First-principles data

Formula & Case & Theory & Remark & Result \\
\hline
anatase cell of 16 TiO2 units with zinc replacing 1 of the titanium atoms and 2 H in the interstices & lowest-energy config. found, stress σ = 0, s.g. P1 & r2SCAN+rVV10 & not checked against measurements & Zn-site ECoN 5.7; maximum Zn displacement from the ideal position 0.04 Å; maximum O displacement from the ideal position 0.52 Å; mean distance between hydrogen and its coordinating neighbours 0.978 Å; shortest H–X bond (X = any bonded atom) 0.976 Å; H-site ECoN 1 \\
ZnO, layered hexagonal, buckling suppressed by constraint, La dopant on 8.33% and compensating V_cation on 4.17% of cation sites & fully relaxed Zn42La4O48 supercell, one special quasi-random structure & r2SCAN+rVV10 & - & effective coordination of Zn atoms 4.1; average bond length lav of Zn 2.008 Å; effective coordination of La atoms 4.8; average bond length lav of La 2.338 Å; effective coordination of O atoms 3.8; average bond length lav of O 2.019 Å \\